DFT results

According to rVV10, CuNiBi2In8 in I4/mmm (remark: doubtful: it includes the strain energy of another functional's geometry) has a formation energy referenced to the P4/mmm phases of NiBiIn₄ and CuBiIn₄ of 1.412 meV per atom.

At the PET-OMAD-S+D3(BJ) (machine-learned potential) level, In₃GaP₃As in #6 (-2.25% biaxial strain in the (001) plane, other dimensions held) (remark: without LO-TO splitting) shows an ω_max(Γ) of 378 cm-1.

At the PBEsol level, CuGaW₂O₆ in #146 (+1.6% biaxial strain in the (0001) plane, other dimensions held) shows a near-Fermi-level density of states (DOS, window half-width ≈ 0.2 eV) of 0.519 states/eV per atom, an E_strained − E_unstrained of 6.841 meV per atom and an average in-plane normal stress (+ tensile, − compressive) of 6.216 GPa.

At the rVV10 level, Hg₃As₂Br₂ in #2 shows a calculated bandgap energy of 0.43 eV.

At the vdW-DF level, MgCd₂Hg₂Se₅ in #119 (-2.4% uniaxial strain along [110]) shows an E_strained − E_unstrained of 1.113 meV per atom and a uniaxial tensile stress (negative in compression) of -0.454 GPa.

According to MACE-MPA-0 (machine-learned potential), TiNb₄AlC₂ in #187 has a bulk modulus of 179 GPa.

According to PET-MAD-S 1.6 (machine-learned potential), Ba₂Mg₃Ge in #166 has a mean atomic volume of 30.2 Å³/atom.

At the r2SCAN level, InAl2NP2 in P3m1 (at 4 GPa) shows a mean atomic volume of 17.9 Å³/atom.

At the PBEsol level, KCaSb in #129 shows an enthalpy of formation of -0.80 eV per atom.

At the PET-OMat-S (machine-learned potential) level, Ag2ZnSnTe4 in I-42m shows an enthalpy of formation of -0.23 eV per atom.

According to rev-vdW-DF2, HfZrHg2 in P4mm has a mean atomic volume of 21.7 Å³/atom.

According to SevenNet-0 (machine-learned potential), Ni₂Al in #227 has a mean atomic volume of 12.3 Å³/atom.

According to PBEsol, Sc₄PAsBi₂ in #10 (+3.6% shear strain between [010] and [001]) has a frequency of the lowest Γ-point optical mode (negative values denote imaginary frequencies) of 64.20 cm-1.

According to HSE06, FrAlO₂ in #227 has a frequency of the lowest Γ-point optical mode (negative values denote imaginary frequencies) of 86.37 cm-1.

At the PET-OMAD-S (machine-learned potential) level, AlB₃P₄ in #8 shows a longitudinal sound speed in the polycrystalline material of 9.380 km/s, a transverse sound velocity v_t of the polycrystalline aggregate of 5.598 km/s and a Debye characteristic temperature from elastic data of 772.5 K.

At the HISS level, yttrium niobate in #63 shows a calculated E_g^dir of 6.667 eV. As measured, YNbO4 (C2/c) has an optical gap of 4.4 eV (luminescence excitation spectrum).

According to PBEsol, HfZrCN in #109 has a bulk modulus of 260 GPa.

According to PBEsol, Sc₃Ti₃In₂ in #38 has a mean atomic volume of 19.7 Å³/atom.

According to r2SCAN, L10 CoPd (remark: without LO-TO splitting) has an ω_max(Γ) of 225 cm-1.

At the TASK level, YWN₃ in #6 (-1.2% biaxial strain in the (001) plane) shows a calculated E_g^dir of 1.343 eV.

According to HSE06, ordered PbGe₀.₂₅Sn₀.₇₅ in #35 has a calculated bandgap energy of 0.00 eV.

According to PET-OMat-S (machine-learned potential), Sr₄N₂HI in #166 (on the lattice of Ba4N2HI) (remark: without LO-TO splitting) has an ω_max(Γ) of 448 cm-1.

According to PBEsol, TaPd₂Al in #65 has a near-Fermi-level density of states (DOS, window half-width ≈ 0.4 eV) of 0.599 states/eV per atom and a Γ-point frequency of the computational cell's topmost phonon branch of 328.3 cm-1.

According to PBEsol, ZrRh₂Cu in #123 has a Debye characteristic temperature from elastic data of 405.9 K.

According to PET-OMAD-S (machine-learned potential), IrPt₂ in #164 (remark: without LO-TO splitting) has an ω_max(Γ) of 169 cm-1.

At the r2SCAN level, CoPt₂NiSi₂ in #160 (+0.75% biaxial strain in the (0001) plane) shows a mean atomic volume of 13.7 Å³/atom.

According to MACE-MPA-0 (machine-learned potential), ScZn3InO6 in R3m has a mean atomic volume of 12.9 Å³/atom.

According to PBEsol, AgIn₂NiBiSb in #5 has a near-Fermi-level density of states (DOS, window half-width ≈ 0.2 eV) of 0.476 states/eV per atom, a G_H of 16.34 GPa, a Hill Young's modulus E_H of 45.85 GPa, a Voigt-Reuss-Hill Poisson ratio ν_VRH of 0.403, a longitudinal sound speed in the polycrystalline material of 3.261 km/s and a transverse sound velocity v_t of the polycrystalline aggregate of 1.316 km/s.

According to WC, GaPS₂Se₂ in #5 has a calculated bandgap energy of 1.45 eV.

According to rev-vdW-DF2, RbAlPH in #186 (+3% biaxial strain in the (0001) plane) has a calculated bandgap energy of 2.13 eV.

At the PBEsol level, MoIr₄Al₅ in #123 shows an enthalpy of formation of -0.74 eV per atom.

According to PBEsol, Li2SnGeBr6 in R3 has an elastic tensor component C13 of 11.09 GPa, an elastic tensor component C33 of 25.93 GPa, an elastic tensor component C44 of 8.07 GPa, a Voigt-Reuss-Hill Poisson ratio ν_VRH of 0.317, a longitudinal sound speed in the polycrystalline material of 2.519 km/s and a transverse sound velocity v_t of the polycrystalline aggregate of 1.304 km/s.